| formula | symmetry | case | method | result |
|---|---|---|---|---|
| trisilicon tetranitride (Si<sub>3</sub>N<sub>4</sub>) | - | N PKA, β-Si<sub>3</sub>N<sub>4</sub> structure, on a threefold axis, 3-fold coordinated by Si, 182-atom supercell at 0 K, PKA direction about 3° off a bond axis, pointing toward that neighbour, 3° from the nearest bond direction, 87° from the c axis, impact parameter 0.1 Å with the Si atom 1.7 Å ahead | r2SCAN molecular dynamics | peak kinetic energy of any non-PKA atom (11.9 eV recoil) 6.2 eV; peak kinetic energy of any non-PKA atom (14.3 eV recoil) 7.9 eV; peak kinetic energy of any non-PKA atom (17.2 eV recoil) 9.8 eV; peak kinetic energy of any non-PKA atom (20.6 eV recoil) 12.1 eV; peak kinetic energy of any non-PKA atom (24.8 eV recoil) 15.2 eV; peak kinetic energy of any non-PKA atom (29.7 eV recoil) 18.7 eV |
| gallium mononitride (GaN) | P6<sub>3</sub>mc, #186 | Ga PKA, wurtzite, knock-on atom bonded to 4 N, 192-atom cell, 0 K, recoil along [0.78 0.11 -0.89 -1] (52° from a bond direction), path passing 1.1 Å from the Ga atom 4.4 Å ahead | r2SCAN molecular dynamics | peak kinetic energy of any non-PKA atom (29.7 eV recoil) 5.4 eV |
| moly disulfide (MoS<sub>2</sub>) | - | S PKA, 2H polytype, bonded to 3 Mo, 150-atom cell at 0 K, r2SCAN+rVV10 lattice, recoil about 3° off [0001] and 47° from a bonded neighbour, impact parameter 0.2 Å to the S atom 3.1 Å ahead | r2SCAN molecular dynamics | peak kinetic energy of any non-PKA atom (32.6 eV recoil) 17.2 eV; peak kinetic energy of any non-PKA atom (35.7 eV recoil) 20.6 eV |
| WSe2 | - | recoiling W atom, 2H polytype, bonded to 6 Se, 150-atom cell at 0 K, at r2SCAN+rVV10's lattice, kicked along [0.69 0.31 -1 -0.51], 31° from pointing at a bonded neighbour, on a line that passes 1.3 Å from the Se atom 2.2 Å ahead | r2SCAN molecular dynamics | peak kinetic energy of any non-PKA atom (27.1 eV recoil) 8.9 eV; peak kinetic energy of any non-PKA atom (29.7 eV recoil) 9.8 eV |